Calculated properties

Formula; System; Theory; Mean bond length from Al to the ligand's carbonyl O [Å]; Average Al–OH₂ bond length [Å]; Hydrogen-bond number NHB (donor: solute, acceptor: outer waters); Number of hydrogen bonds accepted from outer-sphere water molecules
triply charged cation [Al(CH₄N₂O)(H₂O)₅]³⁺ in water; "octahedral, singlet, ligand bound by 1 carbonyl O; ligand, in any protonation state: urea"; B3LYP-D4/C-PCM with 12 explicit outer waters; 1.873; 1.914; 10; 2